Simulation summary

Calculations on V4Al5 (space group I4/mmm, tetragonal) with DFT-PBEsol yield an elastic stiffness c33 of 190.8 GPa, an elastic stiffness c44 of 68.57 GPa, a νH of 0.303, a longitudinal wave velocity of the polycrystalline aggregate of 7.163 km s⁻¹, an aggregate shear-wave velocity VS of 3.805 km s⁻¹ and an elastic-constant Debye temperature TD of 524.0 K.
With DFT-PBEsol, we obtain for ScRu4Sn6 (space group I-42m, tetragonal) an elastic stiffness c33 of 216.4 GPa, an elastic stiffness c44 of 57.90 GPa, a νH of 0.315, a longitudinal wave velocity of the polycrystalline aggregate of 4.946 km s⁻¹, an aggregate shear-wave velocity VS of 2.569 km s⁻¹ and an elastic-constant Debye temperature TD of 313.4 K.